Computed values

Calculations on Pca21-phase HfO2 with strontium on 3.12% of its cation sites, 1.56% of its O sites vacant to compensate and a further 3.12% vacant without compensation (zero stress, one Hf31SrO61 special quasirandom structure (SQS)) with r2SCAN+rVV10 (remark: not checked against measurements) yield a lattice constant a of 5.242 Å, a lattice constant b of 5.017 Å and a lattice constant c of 5.052 Å.